First-principles data

Q: What does r2SCAN give for SrCaFeH₆ (#216)?
A: The energy of formation is -0.6 eV per atom.

Task: estimate the RPA@r²SCAN result for YPt3B2 (P6/mmm).
Answer: energy of formation -0.6 eV per atom

Task: estimate the PET-OMAD-S (machine-learned potential) result for Sr₂Ca₂Sb₂Te (#139).
Answer: energy of formation -0.9 eV per atom

Task: estimate the r2SCAN result for GaAl5P4As2 (Cm).
Answer: energy of formation -0.7 eV per atom

Q: What does PBEsol give for ZrNiCuSi₂ (#119)?
A: The energy of formation is -0.7 eV per atom.

Q: What does OFR2 give for AlYAu₂ (#225)?
A: The energy of formation is -0.7 eV per atom.

Task: estimate the PBEsol result for Ca2CoCuO4 (Immm) (Immm order with 50% unlike pairs).
Answer: energy of formation -1.8 eV per atom

Task: estimate the mBEEF result for MnAu₅Ag₂ (#139) (remark: doubtful: it includes the strain energy of another functional's geometry).
Answer: energy of formation -0.2 eV per atom

Task: estimate the r²SCAN+SOC result for MgHfNbC (P2/m).
Answer: energy of formation -0.5 eV per atom

Task: estimate the r2SCAN result for LiCa₅Hg₅Sn (#44).
Answer: energy of formation -0.6 eV per atom

Task: estimate the HSE06 result for MnCoZn4 (Immm).
Answer: energy of formation -0.1 eV per atom

Task: estimate the PBEsol result for La3Pt2O7 (I4/mmm).
Answer: energy of formation -2.0 eV per atom

Q: What does MS-PBEl give for SrAuSn₂ (#63) (remark: doubtful: it includes the strain energy of another functional's geometry)?
A: The energy of formation is -0.6 eV per atom.

Task: estimate the r²SCAN+rVV10 result for ScPd₂Ga₄ (#166).
Answer: energy of formation -0.6 eV per atom

Task: estimate the RPA@PBEsol result for FeCo₃B₂ (#42) (remark: doubtful: it includes the strain energy of another functional's geometry).
Answer: energy of formation -0.2 eV per atom

Task: estimate the MS-B86bl result for FePt2Ni (Pmmm).
Answer: energy of formation -0.3 eV per atom

Task: estimate the PBEsol result for Co8Ag (I4/mmm).
Answer: energy of formation 0.2 eV per atom

Q: What does r2SCAN give for Sr₂IrCoSi₂ (#115)?
A: The energy of formation is -0.6 eV per atom.

Task: estimate the r2SCAN result for a sheet of PuI3.
Answer: energy of formation -1.6 eV per atom

Q: What does OFR2 give for Pb₃Si₂C₃ (#42)?
A: The energy of formation is 0.7 eV per atom.

Task: estimate the r2SCAN result for Be12V (I4/mmm).
Answer: energy of formation -0.1 eV per atom

Q: What does PBEsol give for U2Cu4Sb5 (I4/mmm)?
A: The energy of formation is -0.1 eV per atom.

Q: What does r2SCAN give for Fe5Co2 (C2/m) (remark: doubtful: it includes the strain energy of another functional's geometry)?
A: The energy of formation is -0.1 eV per atom.

Q: What does HSE06 give for Sc₄CoCu₃ (#123) (remark: doubtful: it includes the strain energy of another functional's geometry)?
A: The energy of formation is -0.3 eV per atom.

Q: What does PBEsol give for Sr₃CdO₄ (#221)?
A: The energy of formation is -2.4 eV per atom.

Task: estimate the PBEsol result for YZrFe₂CGe₂ (#8).
Answer: energy of formation -0.7 eV per atom

Task: estimate the HSE06 result for Sr₂CaMgCu₄Sb₄ (#12) (remark: doubtful: it includes the strain energy of another functional's geometry).
Answer: energy of formation -0.7 eV per atom

Q: What does vdW-DF give for Cr₂Ru (#164) (remark: doubtful: it includes the strain energy of another functional's geometry)?
A: The energy of formation is 0.1 eV per atom.

Task: estimate the MACE-MPA-0 (machine-learned potential) result for Fe2Co5Zn (I4/mmm).
Answer: energy of formation 0.0 eV per atom

Q: What does r²SCAN+rVV10 give for MgSnO3 (P4mm)?
A: The energy of formation is -2.0 eV per atom.

Task: estimate the r2SCAN result for ZrNb₂SiC₄ (#160).
Answer: energy of formation -0.4 eV per atom

Q: What does rSCAN give for BaRhSi (#198) (remark: doubtful: it includes the strain energy of another functional's geometry)?
A: The energy of formation is -0.7 eV per atom.